Simulation summary

* ZrCo6Ge6 [P6/mmm], -1.5% biaxial strain in the (0001) plane: PBEsol theoretical energy gap 0.00 eV